Simulation summary

With HISS, we obtain for a Ge dangling bond (backed by three Si) with added OH near the interface of SiO2 on relaxed Si0.75Ge0.25(001) (0.6 Å into the Si0.75Ge0.25 from interface 2) (remark: one site in one model; the site was built around H, so may be tight; a lower structure may be missing; the passivant doesn't stay bonded at the defect; the defect moves or rebonds away from this site; its rebonding leaves an atom further out short of a bond; its depth differs with its charge; not checked against measurements) an energy released on binding a free OH radical (positive if bound), charge -1 throughout of 2.28 eV.